DFT results

Within DFT (r2SCAN), Ti7Si4N13 [R-3m] is found to have a reflectance R at λ = 555 nm of 14 % and a reflectance contrast between polarisations at 555 nm of 9 points.